Calculated properties

We ran DFT (LDA) on rhombohedral Al₄C₃ (+5.4% shear, axes [0001] and [11-20]) and found that its strain energy is 11.36 meV per atom and its σ_shear is 6.083 GPa. We ran vdW-DF-cx on Co₄Ti₃Mn (Im-3m, no. 229) and found that its heat of formation is -0.35 eV per atom. We ran vdW-DF3-opt1 on NaBiTi₂O₆ (P4mm, no. 99) and found that its calculated E_g (direct) is 2.415 eV. Measurements on Na0.5Bi0.5TiO3 (alloy, R3c) find an optical gap of 3.03 eV (ceramic, direct-gap Tauc extrapolation, UV-visible Tauc plot). When VF₃ (Pm-3m, no. 221) is calculated with OFR2, the density of states within about 0.4 eV of the Fermi energy is 0.603 states/eV per atom, the spin polarisation near the Fermi level is 100 % and the max. atomic spin moment m_s is 1.863 μ_B. We ran GFN1-xTB (tight binding) on 4H-SiC (biaxially strained by -2.4% in the (0001) plane) and found that its strain energy is 20.84 meV per atom and its average in-plane stress (σ_xx + σ_yy)/2 (tensile > 0) is -12.76 GPa. When ScAu₄Sn (F-43m, no. 216) is calculated with DFT-HSE06, the mean atomic volume is 19.9 Å³/atom. When La₂YAlO₆ (R-3, no. 148) is calculated with HSE06+BSE (remark: doubtful), the lowest direct exciton binding energy is 0.583 eV, the lowest bright exciton energy is 5.628 eV and the real part of the complex refractive index at 589 nm with excitonic effects is 2.124. When B2 MnPd ((110) plane strained biaxially by +2%, remaining dimensions unchanged) is calculated with mBEEF (remark: not the ground state; doubtful), the mean Fermi speed is 5.337 10⁵ m/s. We ran DFT-r2SCAN on Hf₂Ru (P4/mmm, no. 123) and found that its mean atomic volume is 18.6 Å³/atom. We ran rVV10 on ZrS₂ (R-3m, no. 166) and found that its mean atomic volume is 23.6 Å³/atom. When Be2Mg2SeTe3 (R3m) is calculated with DFT-PBEsol, the static dielectric constant κ is 8.5. We ran DFT-r2SCAN on Pt3Cu2 (R-3m) (at 8 GPa) (remark: without LO-TO splitting) and found that its ω_max(Γ) is 261 cm^-1.